Calculated properties

corundum-type indium(III) oxide(0001) slab, 9.8 Å film; PBE0@PBE; electron affinity 4.58 eV; vs measured: In2O3 (Ia-3): electron affinity 4.5 eV
Li3LaPSb(11-20) slab in P3m1, trigonal, 8.9 Å film; HSE; electron affinity 2.79 eV
Zn2HfSnO6(010) slab in P2_1/c, monoclinic, 5.4 Å film; LDA; electron affinity 4.68 eV
cesium magnesium chloride, (11-20) thin film, about 7 Å thick (on the ordered crystal's own axes), with I for the outermost Cl; GGA-PBE; electron affinity 2.51 eV